DFT results

ZrRhAs in Pnma / DFT-r2SCAN / Zr-4d N(E$_{F}$) per eV per Zr atom 0.091 / Rh-4d N(E$_{F}$) per eV per Rh atom 0.096 / As-4s N(E$_{F}$) per eV per As atom 0.001 / As-4p N(E$_{F}$) per eV per As atom 0.024
FeCoPt$_{3}$ in P2$_{1}$/m / DFT-r2SCAN / Fe-3d N(E$_{F}$) per eV per Fe atom 0.21 / Co-3d N(E$_{F}$) per eV per Co atom 0.58 / Pt-5d N(E$_{F}$) per eV per Pt atom 0.28
La$_{4}$Bi$_{2}$SbAs in P2/m / r²SCAN+rVV10 / La-5d N(E$_{F}$) per eV per La atom 0.064 / La-4f N(E$_{F}$) per eV per La atom 0.017 / Bi-6s N(E$_{F}$) per eV per Bi atom 0.00 / Bi-6p N(E$_{F}$) per eV per Bi atom 0.073 / Sb-5s N(E$_{F}$) per eV per Sb atom 0.00 / Sb-5p N(E$_{F}$) per eV per Sb atom 0.050
Sr$_{2}$CaMg$_{5}$ in I4/mmm / DFT-r2SCAN / Sr-4d N(E$_{F}$) per eV per Sr atom 1.24 / Ca-3d N(E$_{F}$) per eV per Ca atom 1.06